Computed values

DFT-PBEsol gives Br6 In2 La1 Rb1 (R3, rhombohedral) a lowest optical phonon at the zone centre (negative if imaginary) of 30.53 cm⁻¹, a mean electronic relative permittivity of 3.799, a long-wavelength refractive index (mean over directions) of 1.949 and a birefringence (extraordinary less ordinary index) of -0.039. DFT (r2SCAN) predicts that Ta2Pd (I4/mmm) has a lowest optical phonon at the zone centre (negative if imaginary) of 94.75 cm⁻¹. SG4 predicts that Si (Ia$\bar{3}$, cubic) (under an applied pressure of 8 GPa) has a lowest optical phonon at the zone centre (negative if imaginary) of 99.80 cm⁻¹. CHGNet 0.3.0 (machine-learned potential) gives Co1 Ti3 (Immm, orthorhombic) (+3% shear, axes [100] and [001]) a lowest optical phonon at the zone centre (negative if imaginary) of -48.24 cm⁻¹.